We ran r2SCAN+rVV10 on NaAgSn2Cl6 (R3) and found that its mean Bader basin volume (Na) is 9.1 Å³, its mean Bader basin volume (Ag) is 20.9 Å³, its mean Bader basin volume (Sn) is 25.7 Å³ and its mean Bader basin volume (Cl) is 31.9 Å³.
We ran DFT (r2SCAN) on Sc3NiPt2 (P4/mmm) and found that its nearest neighbours (Sc–Ni) is 2.76 Å and its nearest neighbours (Sc–Pt) is 2.83 Å.
When BaZnOTe (P63mc) is calculated with r2SCAN+rVV10, the electron density of states mass is 0.26 m_e, the effective density of conduction states at 300 K is 3.3e+18 per cm³, the distance to the next conduction band is 0.14 eV, the hole mass is 0.66 m_e, the hole density of states mass is 1.2 m_e and the effective density of valence states at 300 K is 3.4e+19 per cm³.
When K3La3PaS8 (R-3m) is calculated with r2SCAN+rVV10, the electron mass (in the ab plane) is 1.3 m_e and the electron mass (along c) is 1.2 m_e.
When Cs3AsO3S (P21/m) is calculated with r2SCAN+rVV10, the hole mass (along b) is 4.7 m_e, the hole mass (at 8° from a) is 7.3 m_e and the hole mass (at 8° from the normal to the ab plane) is 28 m_e.
We ran DFT (r2SCAN) on Ca4PdSn8 (Pmm2) and found that its formation energy is -0.5 eV/atom.
We ran r2SCAN+U on SnVO4 (I41md) and found that its elastic constant (C11) is 418 GPa, its elastic constant (C12) is 31.2 GPa, its elastic constant (C13) is 166 GPa, its elastic constant (C33) is 431 GPa, its elastic constant (C44) is 115 GPa and its elastic constant (C66) is 42.9 GPa.
When CsCoUS3 (Cmcm) is calculated with r2SCAN+rVV10, the mean Bader charge (Cs) is 0.81 e, the mean Bader charge (Co) is 0.62 e, the mean Bader charge (U) is 2.01 e and the mean Bader charge (S) is -1.15 e.